Relaxed structures from a DFT study of W substituting for Cu at the Σ5 (310)[001] symmetric tilt grain boundary in fcc Cu; one W atom per 0.20 nm² of boundary, pulled along its normal at 0 K with the lateral lattice held, 40-site bicrystal 3.6 Å across at its narrowest with boundaries 12 Å apart

They can include metastable forms, forms that only their symmetry keeps from distorting, and reference structures, such as a clean host or a free molecule. Many lattices were held, and may come from another functional. Learned potentials proposed many of the starting structures, and made any amorphous part.

A periodic cell (38 Cu and 2 W atoms), relaxed in r2SCAN with the lattice held, which leaves a tensile stress of 0.8 GPa along z:
40
Lattice="3.5828 0 0 0 5.6649 0 0 0 23.3143" pbc="T T T"
Cu 0.894 0.965 0.007
W 2.685 4.704 0.007
Cu 0.893 3.132 1.174
Cu 2.684 1.406 1.58
Cu 0.893 5.385 2.095
Cu 2.684 3.721 2.716
Cu 0.893 1.968 3.326
Cu 2.684 0.294 3.857
Cu 0.893 4.264 4.408
Cu 2.684 2.558 4.995
Cu 0.893 0.848 5.564
Cu 2.684 4.819 6.108
Cu 0.893 3.109 6.677
Cu 2.684 1.402 7.263
Cu 0.893 5.373 7.815
Cu 2.684 3.698 8.346
Cu 0.893 1.946 8.955
Cu 2.684 0.282 9.576
Cu 0.893 4.26 10.092
Cu 2.684 2.534 10.498
W 0.893 0.963 11.666
Cu 2.685 4.702 11.664
Cu 2.685 2.535 12.832
Cu 0.894 4.261 13.237
Cu 2.685 0.282 13.753
Cu 0.894 1.946 14.374
Cu 2.685 3.698 14.983
Cu 0.894 5.373 15.514
Cu 2.685 1.402 16.066
Cu 0.894 3.108 16.652
Cu 2.686 4.819 17.222
Cu 0.894 0.847 17.765
Cu 2.686 2.558 18.334
Cu 0.894 4.264 18.921
Cu 2.685 0.293 19.472
Cu 0.894 1.968 20.003
Cu 2.685 3.72 20.613
Cu 0.894 5.384 21.234
Cu 2.685 1.406 21.749
Cu 0.894 3.132 22.155

A periodic cell (38 Cu and 2 W atoms), relaxed in r2SCAN with the lattice held, which leaves a tensile stress of 6.4 GPa along z:
40
Lattice="3.5828 0 0 0 5.6649 0 0 0 24.0137" pbc="T T T"
Cu 0.894 0.911 0.008
W 2.686 4.661 0.008
Cu 0.895 3.081 1.195
Cu 2.686 1.345 1.642
Cu 0.895 5.337 2.15
Cu 2.687 3.679 2.789
Cu 0.896 1.94 3.42
Cu 2.687 0.261 3.976
Cu 0.896 4.243 4.545
Cu 2.687 2.546 5.139
Cu 0.896 0.842 5.725
Cu 2.687 4.817 6.297
Cu 0.896 3.113 6.883
Cu 2.687 1.416 7.477
Cu 0.896 5.397 8.046
Cu 2.687 3.719 8.602
Cu 0.895 1.98 9.232
Cu 2.687 0.323 9.872
Cu 0.895 4.315 10.381
Cu 2.686 2.579 10.827
W 0.894 1.001 12.014
Cu 2.685 4.751 12.015
Cu 2.684 2.581 13.202
Cu 0.893 4.316 13.649
Cu 2.684 0.324 14.157
Cu 0.892 1.982 14.797
Cu 2.683 3.722 15.427
Cu 0.892 5.4 15.983
Cu 2.683 1.419 16.552
Cu 0.891 3.116 17.147
Cu 2.683 4.82 17.732
Cu 0.892 0.845 18.305
Cu 2.683 2.549 18.89
Cu 0.892 4.247 19.485
Cu 2.683 0.265 20.054
Cu 0.892 1.943 20.61
Cu 2.684 3.682 21.24
Cu 0.892 5.339 21.879
Cu 2.685 1.347 22.388
Cu 0.893 3.082 22.834

A periodic cell (38 Cu and 2 W atoms), relaxed in r2SCAN with the lattice held, which leaves a tensile stress of 11.2 GPa along z:
40
Lattice="3.5828 0 0 0 5.6649 0 0 0 24.7131" pbc="T T T"
Cu 0.897 0.896 0.006
W 2.688 4.657 0.005
Cu 0.897 3.069 1.214
Cu 2.689 1.325 1.696
Cu 0.897 5.325 2.2
Cu 2.689 3.667 2.861
Cu 0.897 1.937 3.511
Cu 2.689 0.254 4.086
Cu 0.898 4.241 4.678
Cu 2.689 2.549 5.28
Cu 0.898 0.847 5.885
Cu 2.689 4.824 6.481
Cu 0.897 3.123 7.085
Cu 2.689 1.431 7.687
Cu 0.897 5.418 8.279
Cu 2.688 3.735 8.856
Cu 0.897 2.005 9.505
Cu 2.688 0.348 10.166
Cu 0.897 4.348 10.672
Cu 2.688 2.604 11.153
W 0.896 1.016 12.361
Cu 2.688 4.776 12.363
Cu 2.687 2.604 13.571
Cu 0.896 4.348 14.053
Cu 2.687 0.349 14.557
Cu 0.896 2.007 15.219
Cu 2.687 3.736 15.869
Cu 0.896 5.419 16.444
Cu 2.687 1.433 17.036
Cu 0.896 3.124 17.639
Cu 2.687 4.826 18.243
Cu 0.896 0.849 18.84
Cu 2.687 2.55 19.444
Cu 0.896 4.242 20.045
Cu 2.688 0.255 20.638
Cu 0.896 1.938 21.214
Cu 2.688 3.668 21.863
Cu 0.896 5.325 22.524
Cu 2.688 1.325 23.029
Cu 0.896 3.069 23.51

A periodic cell (38 Cu and 2 W atoms), relaxed in r2SCAN with the lattice held, which leaves a tensile stress of 15.0 GPa along z:
40
Lattice="3.5828 0 0 0 5.6649 0 0 0 25.4126" pbc="T T T"
Cu 0.898 0.879 0.003
W 2.69 4.648 0.002
Cu 0.9 3.054 1.231
Cu 2.691 1.302 1.745
Cu 0.901 5.306 2.247
Cu 2.692 3.648 2.935
Cu 0.902 1.927 3.601
Cu 2.693 0.242 4.194
Cu 0.902 4.231 4.813
Cu 2.693 2.545 5.424
Cu 0.902 0.847 6.045
Cu 2.693 4.827 6.666
Cu 0.901 3.129 7.287
Cu 2.693 1.443 7.898
Cu 0.901 5.433 8.516
Cu 2.692 3.747 9.11
Cu 0.899 2.026 9.776
Cu 2.691 0.368 10.464
Cu 0.898 4.372 10.966
Cu 2.69 2.62 11.48
W 0.897 1.026 12.709
Cu 2.688 4.795 12.709
Cu 2.687 2.62 13.937
Cu 0.896 4.372 14.452
Cu 2.687 0.368 14.953
Cu 0.895 2.026 15.642
Cu 2.686 3.748 16.307
Cu 0.894 5.433 16.901
Cu 2.686 1.443 17.52
Cu 0.894 3.129 18.131
Cu 2.686 4.827 18.751
Cu 0.894 0.847 19.372
Cu 2.686 2.545 19.993
Cu 0.895 4.231 20.605
Cu 2.686 0.242 21.223
Cu 0.895 1.926 21.816
Cu 2.688 3.648 22.482
Cu 0.897 5.307 23.17
Cu 2.688 1.302 23.673
Cu 0.897 3.054 24.186

A periodic cell (38 Cu and 2 W atoms), relaxed in r2SCAN with the lattice held, which leaves a tensile stress of 18.1 GPa along z:
40
Lattice="3.5828 0 0 0 5.6649 0 0 0 26.112" pbc="T T T"
Cu 0.902 0.883 0.001
W 2.693 4.657 0.003
Cu 0.902 3.06 1.249
Cu 2.694 1.301 1.793
Cu 0.903 5.307 2.288
Cu 2.694 3.645 3.01
Cu 0.903 1.926 3.691
Cu 2.694 0.238 4.302
Cu 0.903 4.228 4.948
Cu 2.694 2.543 5.568
Cu 0.903 0.845 6.207
Cu 2.694 4.824 6.852
Cu 0.902 3.127 7.492
Cu 2.694 1.441 8.11
Cu 0.902 5.431 8.758
Cu 2.693 3.744 9.369
Cu 0.9 2.026 10.049
Cu 2.691 0.363 10.768
Cu 0.899 4.37 11.268
Cu 2.691 2.609 11.811
W 0.899 1.014 13.061
Cu 2.69 4.788 13.057
Cu 2.69 2.611 14.306
Cu 0.899 4.371 14.848
Cu 2.691 0.364 15.346
Cu 0.899 2.027 16.067
Cu 2.691 3.745 16.748
Cu 0.9 5.432 17.357
Cu 2.692 1.442 18.004
Cu 0.9 3.128 18.624
Cu 2.692 4.826 19.264
Cu 0.901 0.847 19.909
Cu 2.693 2.544 20.547
Cu 0.902 4.229 21.167
Cu 2.693 0.24 21.814
Cu 0.902 1.927 22.426
Cu 2.693 3.645 23.105
Cu 0.901 5.307 23.827
Cu 2.693 1.302 24.323
Cu 0.902 3.062 24.867

A periodic cell (38 Cu and 2 W atoms), relaxed in r2SCAN with the lattice held, which leaves a tensile stress of 20.4 GPa along z:
40
Lattice="3.5828 0 0 0 5.6649 0 0 0 26.8114" pbc="T T T"
Cu 0.902 0.917 -0.001
W 2.694 4.692 0
Cu 0.899 3.097 1.264
Cu 2.69 1.33 1.834
Cu 0.897 5.334 2.323
Cu 2.687 3.663 3.087
Cu 0.893 1.945 3.779
Cu 2.682 0.252 4.405
Cu 0.89 4.238 5.086
Cu 2.68 2.548 5.711
Cu 0.888 0.849 6.369
Cu 2.679 4.825 7.034
Cu 0.888 3.126 7.692
Cu 2.68 1.436 8.317
Cu 0.889 5.422 8.997
Cu 2.682 3.729 9.624
Cu 0.892 2.01 10.315
Cu 2.685 0.339 11.081
Cu 0.895 4.341 11.568
Cu 2.687 2.574 12.14
W 0.9 0.98 13.412
Cu 2.691 4.755 13.403
Cu 2.696 2.576 14.669
Cu 0.905 4.342 15.238
Cu 2.698 0.337 15.726
Cu 0.908 2.006 16.488
Cu 2.701 3.725 17.185
Cu 0.911 5.418 17.811
Cu 2.703 1.433 18.492
Cu 0.912 3.123 19.118
Cu 2.704 4.821 19.775
Cu 0.913 0.846 20.44
Cu 2.704 2.545 21.098
Cu 0.913 4.234 21.724
Cu 2.704 0.249 22.404
Cu 0.911 1.942 23.031
Cu 2.701 3.662 23.724
Cu 0.909 5.332 24.488
Cu 2.699 1.329 24.976
Cu 0.907 3.096 25.547

A periodic cell (38 Cu and 2 W atoms), relaxed in r2SCAN with the lattice held, which leaves a tensile stress of 22.1 GPa along z:
40
Lattice="3.5828 0 0 0 5.6649 0 0 0 27.5109" pbc="T T T"
Cu 0.911 0.976 0.001
W 2.702 4.749 0.004
Cu 0.908 3.156 1.28
Cu 2.699 1.383 1.874
Cu 0.906 5.383 2.346
Cu 2.695 3.704 3.157
Cu 0.899 1.978 3.866
Cu 2.687 0.276 4.516
Cu 0.893 4.25 5.227
Cu 2.682 2.553 5.86
Cu 0.888 0.849 6.535
Cu 2.678 4.817 7.221
Cu 0.884 3.114 7.896
Cu 2.675 1.417 8.529
Cu 0.883 5.39 9.239
Cu 2.675 3.689 9.891
Cu 0.884 1.963 10.596
Cu 2.677 0.28 11.41
Cu 0.887 4.277 11.883
Cu 2.679 2.503 12.482
W 0.894 0.915 13.778
Cu 2.685 4.688 13.753
Cu 2.691 2.514 15.038
Cu 0.901 4.284 15.63
Cu 2.694 0.283 16.097
Cu 0.905 1.96 16.909
Cu 2.701 3.687 17.623
Cu 0.912 5.39 18.276
Cu 2.705 1.417 18.987
Cu 0.914 3.113 19.617
Cu 2.707 4.816 20.293
Cu 0.916 0.849 20.979
Cu 2.708 2.552 21.655
Cu 0.917 4.248 22.286
Cu 2.708 0.275 22.996
Cu 0.917 1.976 23.647
Cu 2.707 3.703 24.356
Cu 0.916 5.383 25.169
Cu 2.706 1.384 25.64
Cu 0.914 3.156 26.234

A periodic cell (38 Cu and 2 W atoms), relaxed in r2SCAN with the lattice held, which leaves a tensile stress of 22.6 GPa along z:
40
Lattice="3.5828 0 0 0 5.6649 0 0 0 27.8606" pbc="T T T"
W 2.7 4.784 0.034
Cu 0.908 3.18 1.289
Cu 2.7 1.411 1.888
Cu 0.909 5.409 2.34
Cu 2.699 3.731 3.18
Cu 0.907 1.996 3.901
Cu 2.698 0.289 4.571
Cu 0.906 4.253 5.296
Cu 2.697 2.554 5.926
Cu 0.905 0.847 6.609
Cu 2.696 4.812 7.306
Cu 0.902 3.105 7.988
Cu 2.693 1.406 8.619
Cu 0.9 5.372 9.346
Cu 2.691 3.664 10.015
Cu 0.898 1.932 10.732
Cu 2.689 0.245 11.573
Cu 0.898 4.242 12.03
Cu 2.689 2.467 12.642
W 0.897 0.878 13.937
Cu 2.688 4.649 13.92
Cu 2.69 2.477 15.21
Cu 0.9 4.249 15.817
Cu 2.693 0.252 16.266
Cu 0.902 1.936 17.116
Cu 2.694 3.67 17.835
Cu 0.905 5.378 18.506
Cu 2.698 1.413 19.235
Cu 0.907 3.114 19.867
Cu 2.7 4.82 20.551
Cu 0.908 0.856 21.246
Cu 2.7 2.562 21.932
Cu 0.909 4.263 22.571
Cu 2.701 0.295 23.294
Cu 0.91 2 23.955
Cu 2.702 3.73 24.663
Cu 0.91 5.42 25.503
Cu 2.701 1.425 25.967
Cu 0.909 3.204 26.582
Cu 0.908 1.011 27.853

A periodic cell (38 Cu and 2 W atoms), relaxed in PBEsol with the lattice held, which leaves a tensile stress of 0.8 GPa along z:
40
Lattice="3.5692 0 0 0 5.6434 0 0 0 23.2259" pbc="T T T"
Cu 0.894 0.956 -0.001
W 2.679 4.681 -0.001
Cu 0.894 3.116 1.161
Cu 2.679 1.398 1.563
Cu 0.895 5.359 2.077
Cu 2.679 3.703 2.698
Cu 0.895 1.957 3.304
Cu 2.679 0.289 3.833
Cu 0.895 4.244 4.382
Cu 2.679 2.544 4.968
Cu 0.895 0.84 5.535
Cu 2.679 4.797 6.076
Cu 0.895 3.092 6.643
Cu 2.679 1.393 7.229
Cu 0.895 5.348 7.778
Cu 2.679 3.68 8.307
Cu 0.894 1.934 8.914
Cu 2.679 0.277 9.533
Cu 0.895 4.238 10.049
Cu 2.679 2.521 10.45
W 0.894 0.956 11.612
Cu 2.679 4.681 11.612
Cu 2.679 2.522 12.774
Cu 0.894 4.239 13.175
Cu 2.679 0.278 13.69
Cu 0.894 1.934 14.311
Cu 2.679 3.68 14.917
Cu 0.894 5.348 15.446
Cu 2.679 1.393 15.995
Cu 0.894 3.093 16.581
Cu 2.679 4.797 17.148
Cu 0.894 0.84 17.689
Cu 2.679 2.544 18.256
Cu 0.894 4.244 18.842
Cu 2.679 0.29 19.392
Cu 0.894 1.957 19.92
Cu 2.678 3.703 20.526
Cu 0.894 5.36 21.147
Cu 2.679 1.399 21.662
Cu 0.894 3.116 22.063

A periodic cell (38 Cu and 2 W atoms), relaxed in PBEsol with the lattice held, which leaves a tensile stress of 6.7 GPa along z:
40
Lattice="3.5692 0 0 0 5.6434 0 0 0 23.9227" pbc="T T T"
Cu 0.886 0.91 0
W 2.671 4.643 0.001
Cu 0.886 3.072 1.184
Cu 2.671 1.346 1.623
Cu 0.886 5.32 2.132
Cu 2.671 3.669 2.773
Cu 0.886 1.936 3.399
Cu 2.671 0.264 3.952
Cu 0.886 4.229 4.519
Cu 2.671 2.538 5.113
Cu 0.886 0.84 5.696
Cu 2.671 4.8 6.266
Cu 0.886 3.102 6.848
Cu 2.671 1.411 7.443
Cu 0.886 5.376 8.01
Cu 2.67 3.705 8.564
Cu 0.886 1.972 9.189
Cu 2.671 0.32 9.829
Cu 0.886 4.294 10.339
Cu 2.671 2.567 10.779
W 0.886 0.998 11.962
Cu 2.671 4.73 11.961
Cu 2.671 2.568 13.145
Cu 0.886 4.294 13.585
Cu 2.671 0.32 14.094
Cu 0.886 1.972 14.734
Cu 2.671 3.704 15.36
Cu 0.886 5.376 15.913
Cu 2.671 1.411 16.48
Cu 0.886 3.102 17.075
Cu 2.671 4.8 17.658
Cu 0.886 0.84 18.227
Cu 2.671 2.538 18.81
Cu 0.886 4.229 19.404
Cu 2.671 0.264 19.972
Cu 0.886 1.936 20.525
Cu 2.671 3.668 21.151
Cu 0.886 5.32 21.79
Cu 2.671 1.346 22.3
Cu 0.886 3.073 22.74
